{"formula": "tetragonal zinc tin diarsenide", "sg": "P-4m2", "case": "in the unit cell of ZnSnP2", "xc": "DFT-LDA", "remark": "doubtful: the gap is so narrow that the bands may be crossed or inverted", "calculated lowest direct bandgap [eV]": 0.033, "lab value": "unstrained ZnSnAs2 (I-42d): band gap 0.7 eV"}
{"formula": "MoIr5", "sg": "Cmmm", "xc": "PET-OMat-S (machine-learned potential)", "modulus of rigidity (Hill average) [GPa]": 197.3, "isotropic Young's modulus in the Voigt–Reuss–Hill (VRH) scheme [GPa]": 492.7, "ν (Hill average)": 0.248, "polycrystalline longitudinal elastic wave velocity v_l [km/s]": 5.432, "polycrystalline shear wave velocity [km/s]": 3.142, "Debye temperature from elastic constants [K]": 424.5}
{"formula": "tetragonal PtTiZr", "sg": "I4mm", "xc": "HSE", "calculated bandgap [eV]": 0.00}
{"formula": "Zr5Ru3", "sg": "P4/mmm", "xc": "r²SCAN", "average volume per atom [Å³ per atom]": 18.6}
{"formula": "MgPd5As", "sg": "P4/mmm", "xc": "r2SCAN+D3(BJ)", "average volume per atom [Å³ per atom]": 15.4}
{"formula": "monoclinic Sn3CdZnO8", "sg": "Cm", "xc": "WC", "remark": "doubtful: the cell and its end members may not have kept one structure", "mixing energy relative to Cd2Sn3O8 and Zn2Sn3O8 in the C2/m structure [meV per atom]": 7.109}
{"formula": "Ba2SrCa7Zn2", "sg": "I4mm", "xc": "r²SCAN", "density of states N(E) averaged over approximately E_F ± 0.4 eV [states/eV per atom]": 1.089}
{"formula": "TaGeSi", "sg": "C2/m", "xc": "SevenNet-l3i5 (machine-learned potential)", "average volume per atom [Å³ per atom]": 15.4}
{"formula": "Ti4Pt4In2BiSb", "sg": "I-4", "case": "+4.5% uniaxial strain along [110]", "xc": "GGA-PBEsol", "average volume per atom [Å³ per atom]": 20.1}
{"formula": "tetragonal SnIn2Te", "sg": "I-42d", "xc": "r²SCAN", "remark": "doubtful: the gap is so narrow that the bands may be crossed or inverted", "calculated bandgap [eV]": 0.02}
{"formula": "Rb2K3AgO2Te", "sg": "Pmm2", "xc": "r²SCAN", "density [g/cm3]": 3.243, "average nearest-neighbor distance [Å]": 2.596, "cell parameter a [Å]": 5.374, "unit-cell parameter b [Å]": 5.523, "length of lattice vector c [Å]": 9.588, "mean separation ⟨d⟩ between rubidium and its 2 closest neighbors [Å]": 2.781}
{"formula": "rhombohedral CuInAu2Sb2", "sg": "R3m", "xc": "GGA-PBEsol", "density [g/cm3]": 10.06, "average nearest-neighbor distance [Å]": 2.708, "cell parameter a [Å]": 4.523, "length of lattice vector c [Å]": 22.80, "average of the 4 shortest interatomic distances from the Cu site [Å]": 2.759}
{"formula": "KInSe", "sg": "Cmcm", "xc": "DFT-LDA", "remark": "doubtful: it includes the strain energy of another functional's geometry", "ΔE_f [eV atom⁻¹]": -0.81}
{"formula": "Cu2InGaSeS3", "sg": "Cm", "xc": "PET-OMat-S (machine-learned potential)", "polycrystalline shear wave velocity [km/s]": 2.433, "Debye temperature from elastic constants [K]": 292.9}
{"formula": "TaWMo4", "sg": "Cmmm", "xc": "GGA-PBEsol", "remark": "without LO-TO splitting", "highest phonon wavenumber at q = 0 (without LO–TO splitting) [cm^-1]": 278}
{"formula": "rhombohedral Sn2CdAs2", "sg": "R-3m", "case": "applied [11-20]–[1-100] shear of +1.5%", "xc": "LAK", "density of states N(E) averaged over approximately E_F ± 0.2 eV [states/eV per atom]": 0.262}
{"formula": "trigonal HgKCsF6", "sg": "P3m1", "case": "in the unit cell of CsRbHgF6", "xc": "r²SCAN", "remark": "without LO-TO splitting", "highest phonon wavenumber at q = 0 (without LO–TO splitting) [cm^-1]": 450}
{"formula": "trigonal TiSiC2", "sg": "P3m1", "xc": "GGA-PBEsol", "remark": "doubtful", "electron band mass [m0]": 0.25}
{"formula": "orthorhombic CsH2I", "sg": "Pmmn", "xc": "GGA-PBEsol", "average volume per atom [Å³ per atom]": 29.7}
{"formula": "monoclinic Al2Ge2O7", "sg": "C2/m", "xc": "r2SCAN+D3(BJ)", "remark": "without LO-TO splitting", "highest phonon wavenumber at q = 0 (without LO–TO splitting) [cm^-1]": 1149}
{"formula": "tetragonal AgIr2In3", "sg": "P4/mmm", "xc": "r²SCAN", "density [g/cm3]": 12.94, "average nearest-neighbor distance [Å]": 2.841, "cell parameter a [Å]": 3.062, "length of lattice vector c [Å]": 11.45, "average of the 14 shortest interatomic distances from the In site [Å]": 3.071}
{"formula": "tetragonal Co2Sc3Mg", "sg": "P4/mmm", "xc": "PET-OMat-S (machine-learned potential)", "average volume per atom [Å³ per atom]": 18.2}
{"formula": "cubic ordered ZnS0.25Se0.75", "sg": "P-43m", "xc": "AM05", "average volume per atom [Å³ per atom]": 22.3}
{"formula": "monoclinic palladium diphosphide", "sg": "C2/c", "case": "-2.4% axial strain along [001] at fixed cross-section", "xc": "r²SCAN", "strain energy per atom [meV per atom]": 11.50, "uniaxial stress (+ tensile, − compressive) [GPa]": -9.312}
{"formula": "trigonal Zn3Hg2MgS6", "sg": "P3m1", "case": "external pressure of 2 GPa", "xc": "evGW0@r2SCAN", "calculated bandgap [eV]": 2.02}
{"formula": "orthorhombic Na5KH4F2", "sg": "Cmmm", "xc": "GGA-PBEsol", "mean high-frequency relative permittivity": 2.720, "n_avg (long-wavelength limit, mean over directions)": 1.649}
{"formula": "trigonal MgSrSbH", "sg": "P3m1", "xc": "HSE", "average volume per atom [Å³ per atom]": 23.5}
{"formula": "orthorhombic YTeBr", "sg": "Pmmn", "case": "+2% (001) biaxial strain", "xc": "HSE06+D3", "calculated bandgap [eV]": 2.21}
{"formula": "tetragonal NiPtFe", "sg": "I4mm", "xc": "PET-OMat-S (machine-learned potential)", "lowest ω_opt(Γ) (< 0 if imaginary) [cm^-1]": 125.4}
{"formula": "tetragonal scheelite BiVO4", "sg": "I41/a", "case": "-3% biaxial strain in the (110) plane", "xc": "GGA-PBEsol", "lowest ω_opt(Γ) (< 0 if imaginary) [cm^-1]": 76.01, "mean high-frequency relative permittivity": 7.497, "n_avg (long-wavelength limit, mean over directions)": 2.738, "lab value": "unstrained BiVO4 (phase not stated): refractive index 2.45 (at 670 nm, mean index)"}
{"formula": "tetragonal Sn2PtFeNb2", "sg": "I-42d", "xc": "GGA-PBEsol", "average volume per atom [Å³ per atom]": 18.6}
{"formula": "orthorhombic SnInAgTi", "sg": "Pmmm", "case": "in the unit cell of ZrAgInSn", "xc": "HSE", "calculated bandgap [eV]": 0.00}